Calculated properties

* polar orthorhombic (Pca21) Hf0.5Zr0.5O2 with Ce on 12.5% of the cation sites, (001) film at -2% biaxial strain, one quasi-random Hf14Zr14Ce4O64 cell: r2SCAN+rVV10 (remark: not checked against measurements) lattice parameter a 5.183 Å, b-axis lattice constant 4.991 Å, c-axis length 5.197 Å